{"formula": "amorphous phase of In-Ga-Zn-O with 1:1:2 cation stoichiometry", "case": "O atom (bonded to 1 In, 1 Ga and 2 Zn; 3.89 Å from the defect) at an O vacancy (charge +2; the missing O was bonded to 1 In, 1 Ga and 2 Zn; nearest metals Zn at 2.4 Å, In at 2.5 Å, Zn at 2.7 Å, Zn at 2.9 Å and Ga at 3.0 Å)", "xc": "HSE06 on r²SCAN geometries", "remark": "such values missed their lab check; a learned potential made the glass; includes a lasting rearrangement of the glass", "¹⁷O QCC (C_Q) [MHz]": -2.03}
{"formula": "H-transfer step from adsorbed CCHCH2CHCCH2CH2CHO to the Ru(0001) surface, CCHCH2CHCCH2CH2CHO* → CCHCH2CCCH2CH2CHO* + H*", "xc": "harmonic transition-state theory on r²SCAN+rVV10//rev-vdW-DF2", "remark": "the same calculation in rev-vdW-DF2 missed its lab check on barriers", "log₁₀ of the forward rate constant k_f (s⁻¹) at 200 °C": 12.7, "log₁₀ of the forward rate constant k_f (s⁻¹) at 300 °C": 12.8, "log₁₀ of the forward rate constant k_f (s⁻¹) at 400 °C": 12.9, "lg(k_rev/s⁻¹) at 300 °C, site-normalised, unit coverages": 5.7}
{"formula": "α-Al2O3", "sg": "R-3c", "case": "Ge on Al's site next to a vacancy of Al, charge 0, spin 1, about C1 symmetry, nucleus: Al with 6 O at 1.82 to 2.00 Å, 1.93 Å from the atom with the most spin", "xc": "PBEsol on HSE06 geometries", "remark": "the ground state is unsure", "quadrupole coupling constant C_Q(²⁷Al) [MHz]": 3.40, "∫(ρ↑ − ρ↓) dV over the atom's Voronoi cell [electrons]": -0.003}
{"formula": "the reactant complex of the gas-phase abstraction MoF6 + SiCl3 → MoF5 + SiCl3F", "case": "doublet", "xc": "ωB97X-D3(BJ)", "scissile Mo–F bond distance [Å]": 1.82, "Mayer bond index of the Mo-F bond that the reaction cleaves": 0.96, "d(Si–F) for the bond formed by the reaction [Å]": 3.45, "Mayer bond index of the Si-F bond that the reaction creates": 0.00}
{"formula": "interstitial O2 molecule in a-InZnO with In:Zn = 1:1", "case": "site next to a void, relaxing at q = 0 to triplet O2 with no O–metal bonds, Fermi level at the CBM, referenced to gas-phase O2", "xc": "r2SCAN", "remark": "a learned potential made the glass; not checked against measurements, and a related check on crystals missed; without dispersion; one site in one model", "E^f (q = 0) [eV]": 0.51, "E^f (q = -1) [eV]": 0.70, "E^f (q = -2) [eV]": 0.77}
{"formula": "zinc-blende GaP", "sg": "F-43m", "case": "vacancy of Ga next to a vacancy of P, charge -1, spin 1/2, about Cs symmetry, nucleus: Ga with 4 P at 2.36 to 2.39 Å, 6.78 Å from the atom with the most spin", "xc": "r²SCAN on HSE06 geometries", "remark": "this charge is never the stable one; the isotropic part lacks core polarization; in a test radical the isotropic part was over 25% off the all-electron value", "isotropic hf interaction constant a of ⁶⁹Ga [MHz]": 17.3, "b(⁶⁹Ga) (axial hf term, A∥ = a + 2b) [MHz]": 1.91}
{"formula": "isolated slab with 5 metal-atom layers built from bulk ferroelectric Pca21 ZrO2 in the (111) orientation", "case": "polar axis along c, 1×2 supercell, 1 O²⁻ transferred from the negative to the positive surface per 92 Å²", "xc": "r²SCAN+rVV10", "remark": "not checked against measurements", "deviation of the cation interplanar spacing d_1,2 from its bulk value (planes indexed from the surface with positive polarization charge) [%]": -0.7, "deviation of the cation interplanar spacing d_2,3 from its bulk value (planes indexed from the surface with positive polarization charge) [%]": -0.2, "deviation of the cation interplanar spacing d_3,4 from its bulk value (planes indexed from the surface with positive polarization charge) [%]": 0.1, "deviation of the cation interplanar spacing d_4,5 from its bulk value (planes indexed from the surface with positive polarization charge) [%]": -0.1}
{"formula": "cation–anion codoped Pca2₁ HfO2 (La on 6.25% of cation sites, F on 3.12% of anion sites)", "case": "zero external stress, single Hf30La2O62F2 SQS cell, concerted ferroelectric switching via tetragonal geometry", "xc": "LDA", "remark": "not checked against measurements; the tetragonal structure is distorted", "ferroelectric switching energy barrier [meV per formula unit]": 63.9, "energy of the switched state referenced to the as-built state, dopants staying on the same sites [meV per formula unit]": 12.7, "½ΔP on switching, c-axis component [μC cm⁻²]": 50.9}